According to r²SCAN+rVV10, In3AsSe6 (P-1) has a hydrogenic acceptor binding energy of 52.6 meV, an effective Bohr radius of a hydrogenic acceptor of 8.0 Å, an E_b (hydrogenic donor) of 17.2 meV, a hydrogenic donor radius of 25.7 Å and a static relative permittivity ε_r screening a point charge of 16.3. At the evGW0 level, MgS2 (Pa-3) shows a theoretical band gap of 4.59 eV. According to r2SCAN, GaVO4 (I-4) has an atomic volume of 19.4 Å3/atom. According to PBE0, Sc2O3 (R-3c) has a net spin moment of 0.00 μB/atom. At the GW (G₀W₀@r²SCAN) level, MgWN2 (P-6m2) (start: r²SCAN) shows a theoretical band gap of 1.32 eV. At the r²SCAN+rVV10 level, Li11Ga4C24 (P-3m1) shows a crystal density of 2.63 g/cm³, a signed distance to the hull of all other phases (positive above) of 34 meV atom⁻¹, a cohesive energy of 5.59 eV atom⁻¹ and an electronic density of states at the Fermi level N(E_F) of 0.15 per eV per atom. According to HSE06, LiMgSbO4 (I-42d) has a theoretical band gap of 4.52 eV. At the r2SCAN level, YNi2Cu3 (P6/mmm) shows a crystal density of 7.92 g/cm³, a signed distance to the hull of all other phases (positive above) of -2 meV atom⁻¹, a cohesive energy of 4.43 eV atom⁻¹ and an electronic density of states at the Fermi level N(E_F) of 0.35 per eV per atom. At the r²SCAN+rVV10 level, Mo13N24 (C2/m) shows a ΔH_f of -0.52 eV atom⁻¹. At the r2SCAN level, Ba24Zr3TcO31F (P4mm) (remark: the magnetic order is undecided) shows a net spin moment of 0.07 μB/atom. According to r²SCAN+rVV10, Cu2CdSiS4 (P-1) has a shear modulus μ of 16 GPa and a tensile modulus of 42 GPa. According to r²SCAN+rVV10, Pb2Bi2Cu2O4TeSe (Pmma) has a ΔH_f of -0.89 eV atom⁻¹.